According to r2SCAN+U, monoclinic CoGe2F6 (C2/c) has a mean atoms-in-molecules (AIM) basin volume for Co of 9.5 Å^3, a mean atoms-in-molecules (AIM) basin volume for Ge of 17.9 Å^3 and a mean atoms-in-molecules (AIM) basin volume for F of 14.5 Å^3. According to r2SCAN+U+rVV10, monoclinic chromium pentafluoride (C2/c) has a mean atoms-in-molecules (AIM) basin volume for Cr of 5.8 Å^3 and a mean atoms-in-molecules (AIM) basin volume for F of 13.3 Å^3. According to r²SCAN, cubic SnSiF6 (Fm-3m) has a mean atoms-in-molecules (AIM) basin volume for Sn of 20.7 Å^3, a mean atoms-in-molecules (AIM) basin volume for Si of 2.3 Å^3 and a mean atoms-in-molecules (AIM) basin volume for F of 15.8 Å^3. At the r²SCAN level, orthorhombic NiPd5Ga2 (Pbam) shows a mean atoms-in-molecules (AIM) basin volume for Ni of 10.9 Å^3, a mean atoms-in-molecules (AIM) basin volume for Pd of 15.8 Å^3 and a mean atoms-in-molecules (AIM) basin volume for Ga of 11.6 Å^3. According to r2SCAN+U, orthorhombic Fe5O7F3 (Pmn21) has a mean atoms-in-molecules (AIM) basin volume for Fe of 7.4 Å^3, a mean atoms-in-molecules (AIM) basin volume for O of 12.4 Å^3 and a mean atoms-in-molecules (AIM) basin volume for F of 11.8 Å^3. According to r²SCAN, IrPd (Pmmn) has a mean atoms-in-molecules (AIM) basin volume for Ir of 15.1 Å^3 and a mean atoms-in-molecules (AIM) basin volume for Pd of 13.9 Å^3. At the r²SCAN level, tetragonal LuCo2Ge2 (I4/mmm) shows a mean atoms-in-molecules (AIM) basin volume for Lu of 14.4 Å^3, a mean atoms-in-molecules (AIM) basin volume for Co of 13.3 Å^3 and a mean atoms-in-molecules (AIM) basin volume for Ge of 17.4 Å^3. At the r2SCAN+U level, hexagonal FeScO3 (P63cm) shows a mean atoms-in-molecules (AIM) basin volume for Fe of 8.5 Å^3, a mean atoms-in-molecules (AIM) basin volume for Sc of 8.4 Å^3 and a mean atoms-in-molecules (AIM) basin volume for O of 12.9 Å^3. At the r2SCAN+rVV10 level, monoclinic KAgCd2Cl6 (C2/c) shows a mean atoms-in-molecules (AIM) basin volume for K of 20.3 Å^3, a mean atoms-in-molecules (AIM) basin volume for Ag of 23.8 Å^3, a mean atoms-in-molecules (AIM) basin volume for Cd of 19.9 Å^3 and a mean atoms-in-molecules (AIM) basin volume for Cl of 32.7 Å^3. According to r2SCAN+rVV10, monoclinic C18H12N2O4 (C2/c) has a mean atoms-in-molecules (AIM) basin volume for C of 10.7 Å^3, a mean atoms-in-molecules (AIM) basin volume for H of 6.5 Å^3, a mean atoms-in-molecules (AIM) basin volume for O of 16.4 Å^3 and a mean atoms-in-molecules (AIM) basin volume for N of 7.1 Å^3. According to r²SCAN, tetragonal HoCu4Al8 (I4/mmm) has a mean atoms-in-molecules (AIM) basin volume for Ho of 16.6 Å^3, a mean atoms-in-molecules (AIM) basin volume for Cu of 18.4 Å^3 and a mean atoms-in-molecules (AIM) basin volume for Al of 12.9 Å^3. According to r²SCAN, Gd3Y5O12 (P1) has a mean atoms-in-molecules (AIM) basin volume for Gd of 15.2 Å^3, a mean atoms-in-molecules (AIM) basin volume for Y of 13.0 Å^3 and a mean atoms-in-molecules (AIM) basin volume for O of 16.2 Å^3.